OH/H-terminated Si0.5Ge0.5(100), OH on dimer Si and H on dimer Ge, on alternate sides of the row, recoil ejection of Si(OH) from the surface, kick along the outward normal to the group Si(OH) as a whole, which has 2 Si-Si and 1 Si-Ge bonds to the surface and whose Si lies 2.18 Å below the highest atom, 1.22 nm² cell at 0 K by DFT-r2SCAN -> average Si–Si bond distance to the substrate before the kick 2.35 Å, Si–Ge bond length to the surface before the recoil 2.47 Å, d(Si-O) within the group, prior to the kick 1.66 Å, d(O-H) within the group, prior to the kick 0.96 Å, Σq_Bader of the group before the kick 0.11 e
H-terminated Si(111) (initially one H per surface Si) with 2.6 H atoms per nm² replaced by Br, recoil ejection of SiBr from the surface, kick along the outward normal to the group SiBr as a whole, which has 3 Si-Si bonds to the surface and whose Si lies 2.25 Å below the highest atom, 1.15 nm² cell at 0 K by DFT-r2SCAN -> average Si–Si bond distance to the substrate before the kick 2.35 Å, d(Si-Br) within the group, prior to the kick 2.25 Å, Σq_Bader of the group before the kick -0.11 e